Calculated properties

Lu<sub>3</sub>ZrSe<sub>4</sub> in Pm-3m, no. 221 by GGA-PBE → formation enthalpy -1.38 eV/atom
GaInSb<sub>2</sub> in P3m1, no. 156 by PET-MAD-S 1.6 (machine-learned potential) → formation enthalpy -0.20 eV/atom